First-principles data

Compound; System; Method; Remark; Shortest bond from adsorbate Ni to surface Ir [Å]; Shortest bond from adsorbate C to surface Ir [Å]; Shortest bond from adsorbate Ni to surface O [Å]; Largest change in Ni-C bond length on adsorption [Å]; Largest change in C-C bond length on adsorption [Å]; Largest change in C-H bond length on adsorption [Å]
NiCp2 adsorbed on Ir(111), with a quarter layer of O in fcc hollows (2×2); molecularly adsorbed at 0.98 per nm²; r²SCAN+rVV10; partly dissociated, with a bond stretched by over 18%; 2.66; 2.15; 1.94; 1.322; 0.076; 0.021